First-principles data

- As2 Cl2 Mn1 Mo1 (#8), under biaxial strain of +2.4% in the (001) plane: optB88-vdW magnetic moment per atom 0.30 μ_B/atom